Compound, Symmetry, Case, Functional, Result, experimental value
Co2(OH)3Br, R-3m, -, DFT (PBE), largest local moment 2.49 Bohr magnetons; volume magnetization μ0M 0.00 T; magnetic energy difference ΔE = E_other − EFM (lowest-energy other order) -25 meV per magnetic atom, -
LaIrSi2, Cmcm, -, DFT (r2SCAN), density 8.26 g/cm3; signed distance to the hull of all other phases (positive above) -5 meV per atom; cohesive energy per atom 6.11 eV per atom; DOS at the Fermi level 0.46 per eV per atom, -
AgBiO2, P21/m, -, hybrid DFT (HSE06), magnetization M 0.00 μB/atom, -
PdBrCl, P-1, -, r²SCAN+rVV10, mean atomic volume 24.9 Å3/atom, -
Bi2As2TeS5, P-1, -, r²SCAN+D4, density 5.43 g/cm3, -
LuNi4Si, Cmmm, -, DFT (r2SCAN), mean atomic volume 12.9 Å3/atom, -
TaCI, C2/m, -, r²SCAN+rVV10, density 9.10 g/cm3; cohesive energy per atom 6.03 eV per atom; DOS at the Fermi level 0.158 per eV per atom, -
CdFeF4, P2/c, start: HSE06, spin-polarised G0W0 from HSE06 (with PBE+U's spin-orbit coupling added), "HSE06+G0W0 band gap with spin-orbit coupling 3.94 eV; CBM spin splitting (G0W0+SOC, HSE06 starting point) 0.00 eV; offset of the lowest unoccupied d level above the conduction band edge from HSE06-based G₀W₀ including spin-orbit coupling 2.59 eV", -
KNa2Ni3O6, C2/m, "double counting: following, kelvin: 600", PBEsol+DMFT at 600 K, share of the density of states projected onto magnetic ions at the poorer edge of that gap 0.0 %, -
Ca6MgPd2, Immm, no spin, DFT (r2SCAN), density 2.88 g/cm3; cohesive energy per atom 2.87 eV per atom; DOS at the Fermi level 0.672 per eV per atom, -
GaVO4, Fd-3m, -, DFT (r2SCAN), density 4.44 g/cm3; signed distance to the hull of all other phases (positive above) 133 meV per atom; cohesive energy per atom 5.32 eV per atom, -
Sc2FeCoC2, P42/mcm, -, DFT (r2SCAN), ΔHf -0.37 eV per atom, -
Ta3O7F, Cmmm, -, DD-r²SCANH with spin-orbit coupling, energy by which the lowest direct gap exceeds the band gap with the DD-r2SCANH functional 0.00 eV, -
Tl2SeO4, C2, -, r²SCAN+rVV10, density 7.25 g/cm3; signed distance to the hull of all other phases (positive above) -44 meV per atom; cohesive energy per atom 3.62 eV per atom, Tl2SeO4 (Pnma): density = 6.875 g/cm³
CaPdO3, R-3, -, r²SCAN+rVV10, ΔHf -1.67 eV per atom, -
RaMgAcTaO6, P21/m, -, hybrid DFT (HSE06), calculated minimum direct band gap 5.64 eV, -